DFT-HSE06 run on PdBa2S (No. 123) finished: E − E(R-3m ordering) = -10.31 meV/atom